formula  symmetry  case  method  remark  result
ordered In0.25Al0.25Ga0.5As0.5Sb0.5  Pm, monoclinic  -  DFT-r2SCAN  -  E_form -0.32 eV per atom
Ag2 Br6 In1 Sc1  R3, rhombohedral  -  DFT-PBEsol  -  compression modulus 30 GPa
Ag1 F6 Fr2 Ga1  Fm-3m, cubic  (111) in-plane biaxial strain of -1.5%  DFT-HSE06  -  length of lattice vector a 8.953 Å; D_calc 6.831 g/cm^3; average nearest-neighbour interatomic distance 2.228 Å; smallest first-neighbour distance of fluorine 1.916 Å; largest F–ligand distance in the first coordination shell 1.916 Å; ε⊥ (normal to the (111) plane) 1.384 %
In4NP2As  R3m  at 8 GPa  DFT (LDA)  -  mean density of states in a window of roughly ±0.2 eV centred on EF 0.081 states/eV per atom
Ca3SeSi2C  Cmmm  -  TM  -  E_form -0.47 eV per atom
Ge1 Nb1 Rh1  F-43m, cubic  -  DFT-PBEsol  doubtful  average high-frequency dielectric constant 22.81; Tr(κL)/3 at 300 K 34.12 W m-1 K-1; average lattice thermal conductivity of the isotopically pure crystal at 300 K 36.63 W m-1 K-1; zero-frequency electronic refractive index (directional average) 4.776
CrPd2  Fmmm  -  PBEsol+SOC  -  mean density of states in a window of roughly ±0.4 eV centred on EF 0.936 states/eV per atom; largest atomic spin magnetic moment 2.663 μB; largest orbital moment magnitude on any atom 0.004 μB
Ga3 Ru2  I4/mmm, tetragonal  [100] axis strained uniaxially by +0.75%  DFT-PBEsol  -  lowest ω_opt(Γ) (< 0 if imaginary) 109.3 cm^-1
Fe3 S4  Fd-3m, cubic  -  DFT (LDA)  doubtful: it includes the strain energy of another functional's geometry  E_form -0.64 eV per atom
K2LiAlH6  Fm-3m  at 3 GPa  DFT-r2SCAN  -  lowest ω_opt(Γ) (< 0 if imaginary) 172.7 cm^-1; average high-frequency dielectric constant 3.338; zero-frequency electronic refractive index (directional average) 1.827; birefringence (ne − no) 0.000
Mo  Im-3m  -0.8% biaxial strain in the (110) plane  DFT (LDA)  -  mean density of states in a window of roughly ±0.2 eV centred on EF 0.599 states/eV per atom; Fermi velocity averaged over the Fermi surface 8.285 10⁵ m/s; energy relative to the unstrained structure 3.074 meV atom⁻¹; average in-plane stress (σxx + σyy)/2 (tensile > 0) -4.124 GPa
Ga3 La1 Pt1  Fmm2, orthorhombic  -  DFT-r2SCAN  -  cell volume per atom 20.1 A^3/atom